Computed values

Q: What does r²SCAN+rVV10 give for CuN4O10 [P21/m]?
A: The electron effective mass is 27.00 m₀.

Q: What does DFT-r2SCAN give for Ca6O17P4Ra [R-3m]?
A: The electron effective mass is 0.60 m₀.